* free pair of neutral phosphorus and molybdenum atoms, lowest-lying electronic state obtained: scalar-relativistic r²SCAN HOMO energy at 0.5 Å -3.63 eV, HOMO energy at 0.6 Å -3.72 eV, HOMO energy at 0.7 Å -3.28 eV, HOMO energy at 0.8 Å -3.31 eV, HOMO energy at 0.9 Å -3.50 eV, HOMO energy at 1 Å -3.75 eV
* layered hexagonal GaN doped with 25 cat% Sc, held flat, +1% biaxial strain relative to the wurtzite phase's (0001) plane, one Ga36Sc12N48 SQS cell: r²SCAN+rVV10 effective coordination number of Ga 3.2, average bond length of Ga 1.884 Å, effective coordination number of Sc 4.1, average bond length of Sc 2.062 Å, effective coordination number of N 3.3, average bond length of N 1.918 Å
* Si(100)-(2×1), with one NH2 and one H on each dimer, and every NH2 on the same side of the row, recoil ejection of H from the surface, 1.18 nm² slab at 0 K, outermost H launched along the outward normal, 1 bond to substrate N: r²SCAN+rVV10 on r²SCAN geometries (remark: the same calculation in r2SCAN missed its lab check on differences between elements' cohesive energies) rigid dissociation energy for loss of neutral H (no atoms relaxed) 4.67 eV
* gas-phase ion-pair formation e⁻ + CH2NHMe → NHMe⁺ (rearranged) + CH2⁻ + e⁻, parent molecule: methylaminomethyl radical: PBE0-D3(BJ)//ωB97X-D3(BJ) (remark: not checked against measurements) thermochemical threshold at 0 K 9.78 eV